Computed values

MgFeC in P4/nmm, #129 (no spin) was studied in r²SCAN, where its ΔE_f equals 0.38 eV/atom. Within HSE06+D3, Rb2CuFeCl6 in Fm-3m, #225 is found to have a ΔE_f of -1.55 eV/atom. Within r2SCAN+rVV10, HfSnO4 in Pca21 is found to have a ΔE_f of -2.88 eV/atom. Co2(CN2)N in P-4m2, #115 was studied in r²SCAN, where its ΔE_f equals 0.15 eV/atom. Within r²SCAN, Sr3Nb2CS4 in P2/c, #13 is found to have a ΔE_f of -1.79 eV/atom. BiCrBPTe6 in P1 was studied in r2SCAN+rVV10, where its ΔE_f equals -0.19 eV/atom. PtInSi2 in P21/c was studied in r²SCAN, where its ΔE_f equals -0.33 eV/atom. Within r2SCAN+rVV10, Y2Cu2MgS5 in Cmc2_1, #36 is found to have a ΔE_f of -1.60 eV/atom. Within r2SCAN+U+rVV10, Nb2VO7 in C2/c, #15 is found to have a ΔE_f of -2.78 eV/atom. Within r²SCAN, Be2GaAl5Si2N10 in P21 is found to have a ΔE_f of -1.41 eV/atom. V6SiC3 in P2_1/m, #11 was studied in r²SCAN, where its ΔE_f equals -0.55 eV/atom. Er2Mn3Rh4B6 in R-3m was studied in r²SCAN, where its ΔE_f equals -0.48 eV/atom. Re in R-3c was studied in r²SCAN, where its ΔE_f equals 0.19 eV/atom. Ni3SnO5 in Pc, #7 was studied in r2SCAN+U+rVV10, where its ΔE_f equals -1.42 eV/atom. Within r2SCAN+rVV10, Mn2HfSe4 in P-3m1, #164 is found to have a ΔE_f of -1.10 eV/atom. Within r²SCAN, ZrAuTl in P4/nmm, #129 is found to have a ΔE_f of -0.26 eV/atom. Within r2SCAN+U, Sr2CrOsO6 in P-3m1, #164 is found to have a ΔE_f of -2.45 eV/atom. CaMnAl2O6 in P3_112, #151 was studied in r2SCAN+U, where its ΔE_f equals -2.97 eV/atom. Within r2SCAN+rVV10, FeCN3H6S2 in P-1, #2 is found to have a ΔE_f of -0.37 eV/atom. Pb2F3 in Pca21 was studied in r2SCAN+rVV10, where its ΔE_f equals -2.30 eV/atom. Sc8O11 in P2_12_12_1, #19 (no spin) was studied in r²SCAN, where its ΔE_f equals -3.69 eV/atom. HfMoN in P4/nmm was studied in r²SCAN, where its ΔE_f equals -1.28 eV/atom. SnSb2Se3S in Pmc2_1, #26 was studied in r2SCAN+rVV10, where its ΔE_f equals -0.34 eV/atom. Within r2SCAN+U, SrCr3O4 in Pm-3n is found to have a ΔE_f of -2.18 eV/atom. Within r²SCAN, UCo5 in R-3m is found to have a ΔE_f of -0.02 eV/atom. KMn4As3 in P4/mmm, #123 was studied in r²SCAN, where its ΔE_f equals -0.57 eV/atom. Within r²SCAN, YMnC2 in Pnma, #62 is found to have a ΔE_f of -0.12 eV/atom. TaSiN3 in Cc, #9 was studied in r²SCAN, where its ΔE_f equals -1.23 eV/atom. Within r²SCAN, ZnTa2N4 in P-3m1, #164 is found to have a ΔE_f of -0.79 eV/atom. ZnCoO2 in P3m1, #156 was studied in r2SCAN+U, where its ΔE_f equals -1.47 eV/atom. Within r2SCAN+U, Be4VO5 in P3m1, #156 is found to have a ΔE_f of -2.73 eV/atom. Ga5Ge2 in Cmc2_1, #36 was studied in r²SCAN, where its ΔE_f equals 0.01 eV/atom.